Computed values

Calculations on the pre-reactive complex in the gas-phase insertion reaction of ScCl3 with SiF2 to give Sc(SiClF2)Cl2 (spin multiplicity 1) with ωB97X-D3(BJ) yield a r(Sc–Cl) of the scissile bond of 2.41 Å, a Sc–Cl Mayer BO (bond cleaved in the reaction) of 0.67, a Sc-Si internuclear distance for the bond formed in going from reactants to products of 3.21 Å, a Sc-Si Mayer bond order (bond formed by the reaction) of 0.04, a Si-Cl internuclear distance for the bond formed in going from reactants to products of 2.49 Å and a Si-Cl Mayer bond order (bond formed by the reaction) of 0.51. Calculations on gaseous ScCl2(NCO) (name: dichloro(isocyanato)scandium) with ωB97X-D3(BJ) yield a central atom–ligand distance d(Sc–Cl) of 2.276 Å, a distance between Sc and N of 1.966 Å, a θ(Cl–Sc–Cl) of 121 ° and a Cl–Sc–N valence angle of 119 °. With PBE0-D3(BJ), we obtain for gaseous ScCl3(PMe3) a central-atom-to-ligand Sc-Cl distance of 2.304 Å, a central-atom-to-ligand Sc-P distance of 2.647 Å, a q(Sc) of the central atom, IAO of 1.15 e and a QTAIM charge on the central Sc of 1.95 e. With ωB97X-D3(BJ), we obtain for gaseous ScCl3(NH3) (name: amminetrichloroscandium) a central atom–ligand distance d(Sc–Cl) of 2.297 Å, a distance between Sc and N of 2.256 Å, a θ(Cl–Sc–Cl) of 118 °, a smallest Cl–Sc–N bond angle of 97 ° and a θ_max(Cl–Sc–N) of 98 °. With ωB97X-D3(BJ), we obtain for the pre-abstraction complex for ScCl3 + SiCl3 → ScCl2 + SiCl4 (gas phase) (doublet state) a r(Sc–Cl) of the scissile bond of 2.33 Å, a Sc–Cl Mayer BO (bond cleaved in the reaction) of 0.89, a Si-Cl internuclear distance for the bond formed in going from reactants to products of 2.99 Å and a Si-Cl Mayer bond order (bond formed by the reaction) of 0.18. With ωB97X-D3(BJ), we obtain for the gas-phase ligand exchange ScCp2Cl + BH3 → ScHCp2 + BH2Cl a Sc–Cl bond distance (reacting bond, first reactant) of 2.37 Å, a Mayer bond order (MBO) of the reactive Sc–Cl bond in the first reactant of 1.00, a Hirshfeld atomic charge on scandium in reactant 1 of 0.44 e, a B–H interatomic distance for the bond undergoing reaction in the second reactant of 1.20 Å, a Mayer's bond order for the reacting boron-hydrogen bond in the second-listed reactant of 0.98 and a Hirshfeld (stockholder) charge of boron in the second reactant of 0.18 e. Calculations on gaseous ScCl2(NMe2) with PBE0-D3(BJ) yield a central-atom-to-ligand Sc-Cl distance of 2.311 Å, a central-atom-to-ligand Sc-N distance of 1.937 Å, a q(Sc) of the central atom, IAO of 1.31 e and a QTAIM charge on the central Sc of 1.97 e. With ωB97X-D3(BJ), we obtain for the pre-abstraction complex for ScCl3 + SiH3 → ScCl2 + SiH3Cl (gas phase) (doublet state) a r(Sc–Cl) of the scissile bond of 2.29 Å, a Sc–Cl Mayer BO (bond cleaved in the reaction) of 1.01, a Si-Cl internuclear distance for the bond formed in going from reactants to products of 3.34 Å and a Si-Cl Mayer bond order (bond formed by the reaction) of 0.05. Calculations on gaseous ScCl2(OiPr) (name: dichloro(isopropoxo)scandium) with ωB97X-D3(BJ) yield a central atom–ligand distance d(Sc–Cl) of 2.306 Å, a distance between Sc and O of 1.817 Å, a θ(Cl–Sc–Cl) of 123 °, a smallest Cl–Sc–O bond angle of 118 ° and a θ_max(Cl–Sc–O) of 119 °. With ωB97X-D3(BJ), we obtain for gaseous ScCl3(NCMe)⁻ (doublet, anion of: (acetonitrile)trichloroscandium) a central atom–ligand distance d(Sc–Cl) of 2.357 Å, a distance between Sc and N of 2.028 Å, a minimum bond angle θ(Cl–Sc–Cl) of 109 °, a θ_max(Cl–Sc–Cl) of 112 °, a smallest Cl–Sc–N bond angle of 108 ° and a θ_max(Cl–Sc–N) of 109 °. Calculations on the gas-phase abstraction reaction of ScCl3 with SiCl3 to give ScCl2 and SiCl4 with ωB97X-D3(BJ) yield a Sc–Cl bond distance (reacting bond, first reactant) of 2.27 Å, a Mayer bond order (MBO) of the reactive Sc–Cl bond in the first reactant of 1.09 and a Hirshfeld atomic charge on scandium in reactant 1 of 0.70 e. With ωB97X-D3(BJ), we obtain for gaseous ScCl2I⁻ (doublet, anion of: dichloroiodoscandium) a central atom–ligand distance d(Sc–Cl) of 2.387 Å, a distance between Sc and I of 2.750 Å, a θ(Cl–Sc–Cl) of 120 ° and a Cl–Sc–I valence angle of 120 °. Calculations on the reactant-side complex in the gas-phase protolytic ligand exchange ScCl3 + (CH3)2NNH2 → Sc(CH3N(CH3)NH)Cl2 + HCl (spin multiplicity 1) with ωB97X-D3(BJ) yield a r(Sc–Cl) of the scissile bond of 2.33 Å, a Sc–Cl Mayer BO (bond cleaved in the reaction) of 0.94, a r(H–N) of the scissile bond of 1.02 Å, a H–N Mayer BO (bond cleaved in the reaction) of 0.94, a Sc-N internuclear distance for the bond formed in going from reactants to products of 2.22 Å and a Sc-N Mayer bond order (bond formed by the reaction) of 0.61. Calculations on gaseous ScCl3(NH2Me) with PBE0-D3(BJ) yield a central-atom-to-ligand Sc-Cl distance of 2.301 Å, a central-atom-to-ligand Sc-N distance of 2.234 Å, a q(Sc) of the central atom, IAO of 1.24 e and a QTAIM charge on the central Sc of 2.00 e. With ωB97X-D3(BJ), we obtain for the bimolecular gas-phase insertion step SiH2 + ScCl3 → Sc(SiH2Cl)Cl2 (remark: the bond is only partly broken in the product) a Sc···Cl distance for the cleaved bond in the product of 2.47 Å, a Mayer bond order of the broken Sc-Cl bond in the product of 0.55, a r_Sc–Si (new bond, product geometry) of 2.62 Å, a BO_Mayer(Sc–Si) of the new bond in the product of 0.74, a r_Si–Cl (new bond, product geometry) of 2.26 Å and a BO_Mayer(Si–Cl) of the new bond in the product of 0.71. Calculations on the gas-phase abstraction reaction of ScCl3 with CH3 to give ScCl2 and CH3Cl with ωB97X-D3(BJ) yield a Sc–Cl bond distance (reacting bond, first reactant) of 2.27 Å, a Mayer bond order (MBO) of the reactive Sc–Cl bond in the first reactant of 1.09 and a Hirshfeld atomic charge on scandium in reactant 1 of 0.70 e. Calculations on gaseous ScCl2(OH) with PBE0-D3(BJ) yield a central-atom-to-ligand Sc-Cl distance of 2.296 Å, a central-atom-to-ligand Sc-O distance of 1.825 Å, a q(Sc) of the central atom, IAO of 1.38 e and a QTAIM charge on the central Sc of 2.06 e. With ωB97X-D3(BJ), we obtain for gaseous ScCl3(SMe2) (name: trichloro(dimethyl sulfide)scandium) a central atom–ligand distance d(Sc–Cl) of 2.294 Å, a distance between Sc and S of 2.580 Å, a minimum bond angle θ(Cl–Sc–Cl) of 117 °, a θ_max(Cl–Sc–Cl) of 122 ° and a Cl–Sc–S valence angle of 97 °. With PBE0-D3(BJ), we obtain for gaseous ScCl2(OEt) a central-atom-to-ligand Sc-Cl distance of 2.304 Å, a central-atom-to-ligand Sc-O distance of 1.816 Å, a q(Sc) of the central atom, IAO of 1.36 e and a QTAIM charge on the central Sc of 2.04 e.